Calculated properties

cinnabar-type mercury selenide by r²SCAN+D3(BJ) → computed minimum direct band gap 1.095 eV [experiment: HgSe (F-43m): band gap = 0.0 eV (zero-gap material)]